Simulation summary

CaLi2ZrS4 (space group Pc) | PBEsol | average Li-site bond length (5 nearest neighbors) 2.653 Å